the reactant complex of the gas-phase abstraction Cu(iPr-amd) + NH2 → Cu(CH3CH(CH3)NC(CH3)NC(CH3)CH3) + NH3, doublet; iPr-amd: N,N'-diisopropylacetamidinate by ωB97X-D3(BJ) -> sum of atomic spin populations over the first reactant 0.71
zincblende gallium(III) phosphide, H_{i}, net spin 1 μB at charge 0 and 0 μB at charge -1, in a metastable form at charge 0 by r2SCAN + one-dimensional multiphonon theory with HSE06 coupling (remark: one charge is never the lowest (negative U); the carrier changes its orbital on the way; from an extrapolated curve; near or past the s-wave limit, so it only shows fast capture; such values missed their lab check badly, and real capture can be far faster) -> direct nonradiative multiphonon hole capture cross section at room temperature, initial charge state -1 6.7e-14 cm²